## Ba3O8Si2Sn (P-3m1)
r²SCAN results
density: 5.32 g/cm³
cohesive energy: 5.80 eV/atom

## LiN3Na2Sn3 (Cmc21)
r2SCAN+rVV10 results
bulk modulus: 57 GPa

## IrV3O9 (P63/mmc)
r2SCAN+U results
formation energy: -2.02 eV per atom

## I4MgSn (P21/m)
r²SCAN results
density: 4.51 g/cm³
energy above competing phases: 8 meV/atom
cohesive energy: 2.54 eV/atom

## Al3C3Y (R3m)
r2SCANh results
formation energy: -0.44 eV per atom

## Mn2Ni3Ga (P63/mmc), (10-13) surface
r²SCAN results
adsorption energy of O by r2SCAN: -0.80 eV
adsorption energy of C by r2SCAN: 1.81 eV
adsorption energy of C less that of O by r2SCAN: 2.61 eV

## inverse spinel In2MgS4 (Imma)
r2SCAN+rVV10 results
formation energy: -1.05 eV per atom

## AuO2Sc (P63/mmc)
HSE06 results
formation energy: -2.32 eV per atom

## Ir3P2Pt (I41md)
PBEsol results
density: 16.13 g/cm³
energy above competing phases: 11 meV/atom
states at Fermi level: 0.19 per eV per atom

## GeW5 (001) surface (P4/nmm)
r²SCAN results
surface energy: 1.21 J/m²

## SbS2 (P-3m1)
r2SCAN+rVV10 results
magnetic moment: 0.00 μB per atom

## CuKLiO4P (P32)
r²SCAN results
volume: 13.1 Å³ per atom

## La4Bi2MgO4 (Cmce)
HSE06 with spin-orbit coupling results
calculated band gap: 0.24 eV

## B5CK (P31), H_i
the study of a defect (r2SCAN+rVV10, against HSE06's band edges) results
defect's formation energy in mid-gap, under the growth that favours it: 2.18 eV
formation energy of interstitial H⁺ at the valence-band top: 1.13 eV

## Zr2PS2 (R-3m)
r2SCAN+rVV10 results
barrier to sliding: 2.08 meV/Å²
barrier to sliding, at the harder gap if there are two: 2.08 meV/Å²

## Lu2O2Se (P-3m1), N_O
r2SCAN+rVV10, against HSE06's band edges results
dopant acceptor level above the valence-band top: 0.31 eV
defect's deepest level, from the nearer band edge: 0.31 eV

## B4PrRh4 (P42/nmc)
r²SCAN results
formation energy: -0.58 eV per atom

## Hf11N16W (P2), spin-unpolarized
r2SCANh results
density: 13.00 g/cm³

## Sr2Zr11CdAl2Bi2 (I4/mmm)
PBEsol results
shear modulus: 39 GPa
Young's modulus: 99 GPa

## B15Cu15InLiS32 (P-4)
B3LYP results
magnetic moment: 0.00 μB per atom

## As7Ba8Cu3NaO32S (Pm)
r2SCAN+U results
density: 4.38 g/cm³
energy above competing phases: 30 meV/atom

## CrSn6Ge6Te13 (P1)
r²SCAN results
density: 5.91 g/cm³
energy above competing phases: 83 meV/atom
cohesive energy: 3.04 eV/atom
states at Fermi level: 0.03 per eV per atom

## MgS2Sn (R-3m)
r2SCAN+rVV10 results
binding energy of a hydrogen-like acceptor: 1.1 meV
orbital radius of a hydrogen-like acceptor: 82.1 Å
binding energy of a hydrogen-like donor: 1.2 meV
orbital radius of a hydrogen-like donor: 75.9 Å
static permittivity that screens a point charge: 76.0

## In31MoO32 (P4mm)
r²SCAN results
volume: 18.2 Å³ per atom